Simulation summary

r2SCAN+rVV10 on r2SCAN geometries run on hydrogen-terminated silicon (100) in the 2×1 reconstruction (one H at each end of every dimer), one impact of a neutral 15 eV Ar atom, perpendicular incidence, path 1.92 Å from one Si lying 1.2 Å below the top and 0.14 Å from a second Si lying 2.5 Å below the top, slab temperature 0 K, at the time of largest force on the projectile (remark: not checked against measurements; one trajectory, not a mean) finished: potential energy relative to the slab at rest and the projectile at infinity = 9.02 eV